Crystal & Symmetry & Case & Functional & Remark & Result & experimental value \\
\hline
C$_{14}$H$_{6}$Br$_{2}$O$_{2}$ & No. 2 & P = 4 GPa & r²SCAN+D3(BJ) & doubtful & hole effective mass (harmonic mean over directions) 4.680 m_0 & - \\
alpha-SnSe & No. 62 & - & OFR2 & - & hole effective mass (harmonic mean over directions) 0.318 m_0 & hole mass 0.15 m_e (orthorhombic, distorted NaCl) \\
wolframite InNbO$_{4}$ & - & biaxial ε$_{∥}$ = +1%, (001) plane & r2SCAN & - & hole effective mass (harmonic mean over directions) 1.989 m_0; E$_{strain}$ 1.947 meV/atom; mean biaxial stress (tension positive) 2.777 GPa & - \\
ordered ZnSe$_{0.2}$Te$_{0.8}$ & No. 8 & uniaxial strain ε = +1% along [001] & LDA & - & hole effective mass (harmonic mean over directions) 0.189 m_0; E$_{strain}$ 0.662 meV/atom; applied uniaxial stress (σ > 0 for tension) 0.800 GPa & - \\
Yb$_{4}$P$_{2}$O & No. 139 & - & PBEsol & 4f levels left out & hole effective mass (harmonic mean over directions) 0.448 m_0; Voigt–Reuss–Hill shear modulus 54.10 GPa; modulus of elasticity (Hill average) 131.6 GPa; elastic stiffness c11 189.2 GPa; elastic stiffness c12 17.78 GPa & - \\
Al5P2AsSb2 & Imm2 & at 3 GPa & PBEsol & - & hole effective mass (harmonic mean over directions) 0.253 m_0 & - \\
Sr$_{2}$GeS$_{3}$ & No. 15 & - & GLLB-SC & - & hole effective mass (harmonic mean over directions) 1.156 m_0 & - \\
Zn$_{2}$Sc$_{2}$S$_{2}$Se$_{3}$ & No. 164 & - & LDA & - & hole effective mass (harmonic mean over directions) 1.048 m_0 & - \\
Hf$_{2}$PtS$_{2}$Se$_{4}$ & No. 8 & +2% uniaxial deformation along [001], cell otherwise fixed & r²SCAN+D3(BJ) & - & hole effective mass (harmonic mean over directions) 0.424 m_0; E$_{strain}$ 1.081 meV/atom; applied uniaxial stress (σ > 0 for tension) 0.837 GPa & - \\
Rb$_{2}$PdSSe & No. 12 & C2/m-type order, 50% pairs of dissimilar atoms & PBEsol & doubtful & hole effective mass (harmonic mean over directions) 1.439 m_0 & - \\
chalcopyrite CuAlSe$_{2}$ & - & biaxial ε$_{∥}$ = -1.5%, (100) plane & PBEsol & - & hole effective mass (harmonic mean over directions) 0.321 m_0; E$_{strain}$ 2.649 meV/atom; mean biaxial stress (tension positive) -1.304 GPa & - \\
lutetium tungsten nitride (LuWN$_{3}$) & No. 161 & - & LDA & doubtful & hole effective mass (harmonic mean over directions) 0.939 m_0 & - \\
In3Ga4AlP8 & Pm & +2.25% shear strain between [100] and [010] & PBEsol & - & hole effective mass (harmonic mean over directions) 0.203 m_0; E$_{strain}$ 1.006 meV/atom; τ 0.647 GPa & - \\
C$_{6}$H$_{12}$O$_{6}$Re$_{2}$S$_{2}$ & No. 2 & P = 8 GPa & rVV10 & doubtful & hole effective mass (harmonic mean over directions) 3.670 m_0 & - \\
SnGe3Se2Te2 & R3m & -0.75% uniaxial strain along [1-100] & r²SCAN+rVV10 & - & hole effective mass (harmonic mean over directions) 0.179 m_0; E$_{strain}$ 0.314 meV/atom; applied uniaxial stress (σ > 0 for tension) -0.482 GPa & - \\
MgCdZn2O4 & Cmmm & - & PBEsol+SOC & doubtful & hole effective mass (harmonic mean over directions) 0.812 m_0 & - \\
CdClI & P21/m & +2.4% uniaxial strain along [001] & LDA & - & hole effective mass (harmonic mean over directions) 0.696 m_0 & - \\
RbLiPtF6 & P312 & - & r2SCAN & doubtful & hole effective mass (harmonic mean over directions) 7.009 m_0 & - \\
C$_{12}$H$_{10}$Cl$_{2}$HgN$_{2}$O$_{4}$ & No. 2 & - & r²SCAN+D3(BJ) & doubtful & hole effective mass (harmonic mean over directions) 2.055 m_0 & - \\
P$_{2}$Te$_{2}$S & No. 166 & - & rev-vdW-DF2 & - & hole effective mass (harmonic mean over directions) 0.227 m_0 & - \\
ordered Sn$_{0.25}$Ge$_{0.75}$O$_{2}$ & No. 12 & - & mBJ & - & hole effective mass (harmonic mean over directions) 1.696 m_0 & - \\
Pb3MgS4 & P4/mmm & - & optB88-vdW & - & hole effective mass (harmonic mean over directions) 0.139 m_0 & - \\
NaCu$_{3}$ZrSe$_{2}$S$_{2}$ & No. 35 & - & vdW-DF-cx & - & hole effective mass (harmonic mean over directions) 1.034 m_0 & - \\
ordered CuI$_{0.75}$Cl$_{0.25}$ & No. 215 & -1.5% biaxial strain in (001), no Poisson relaxation & optB88-vdW & - & hole effective mass (harmonic mean over directions) 0.475 m_0 & - \\